First-principles data

When FeNiSi8 (Cmmm) is calculated with HSE, the min. optical phonon freq. at Γ (imag. as negative) is 62.74 cm-1.
We ran Stillinger-Weber (force field) on CdHg4S4Se (R3m) and found that its min. optical phonon freq. at Γ (imag. as negative) is 32.07 cm-1.
When Na2CdF6 (Fm-3m) is calculated with PET-MAD-S 1.6 (machine-learned potential), the min. optical phonon freq. at Γ (imag. as negative) is -126.6 cm-1.
When CaGe2NiRh (I-4m2) (using the CaRhNiSi2 cell parameters) is calculated with GGA-PBEsol, the min. optical phonon freq. at Γ (imag. as negative) is 129.2 cm-1.
When C6H4ClNO2 (P1) (pressure: 3 GPa) is calculated with rVV10, the min. optical phonon freq. at Γ (imag. as negative) is 86.77 cm-1.
We ran GGA-PBEsol on AlZn3 (P-6m2) and found that its min. optical phonon freq. at Γ (imag. as negative) is 42.74 cm-1.
When AgBiCa (P63mc) is calculated with WC, the min. optical phonon freq. at Γ (imag. as negative) is 58.59 cm-1.
When Ag2MgS4Ti (I-42m) is calculated with r²SCAN, the min. optical phonon freq. at Γ (imag. as negative) is 48.34 cm-1, the average high-frequency dielectric constant is 6.595 and the directionally averaged long-wavelength refractive index is 2.568.
We ran r²SCAN on MgPb2SSe2 (Cmc21) and found that its min. optical phonon freq. at Γ (imag. as negative) is 34.74 cm-1.
When B3P2Sb (P-4m2) is calculated with r²SCAN, the min. optical phonon freq. at Γ (imag. as negative) is 106.2 cm-1.
When Cr2Ti (Fd-3m) (-1.5% isotropic strain within the (001) plane) is calculated with HSEsol, the min. optical phonon freq. at Γ (imag. as negative) is 247.1 cm-1.
We ran HSE on RhTa5 (P4/mmm) (-2% isotropic strain within the (001) plane) and found that its min. optical phonon freq. at Γ (imag. as negative) is 79.36 cm-1.